Computed values

According to PBEsol on r2SCAN+rVV10 geometries, a freestanding Hf0.5Zr0.5O2 membrane with (001) faces and 6 cation layers, derived from the polar oIII polymorph (Pca2_1) (polar axis c, Hf and Zr in alternate planes, 1×2 cell, with 2 × (OH⁻ added on the positive face and H⁺ added on the negative face), doped with 2 La for Hf and 1 O vacancy per 53 Å² cell, dopants in the outermost cation layer at the polarization's negative face) (remark: the same calculation in r2SCAN+rVV10 missed its lab check; the doped film is only metastable with the dopants in the middle) has a ΔE_seg referenced to the film's central layers (negative if exothermic) of -0.998 eV per La.
According to one-shot HSE06 on r2SCAN+rVV10 orbitals and geometries, an isolated slab with 6 metal-atom layers built from bulk P42/nmc HfO2 in the (101) orientation (indexed on a 3.6 × 3.6 × 5.2 Å cell, bare, doped with 1 La for Hf and 1 F for O per 45 Å² cell, dopants in the second cation layer) (remark: the same calculation in r2SCAN+rVV10 missed its lab check; the doped film is only metastable; the doped film is only metastable with the dopants in the middle) has a ΔE_seg referenced to the film's central layers (negative if exothermic) of -0.558 eV per La.
At the one-shot HSE06 on r2SCAN+rVV10 orbitals and geometries level, a freestanding ZrO2 membrane with (100) faces and 6 cation layers, derived from the polar oIII polymorph (Pca2_1) (polar axis c, 1×2 cell, bare, doped with 1 La for Zr and 1 interstitial H per 51 Å² cell, dopants in the second cation layer) (remark: the same calculation in r2SCAN+rVV10 missed its lab check; includes a move of the H to the surface) shows a ΔE_seg referenced to the film's central layers (negative if exothermic) of -1.077 eV per La.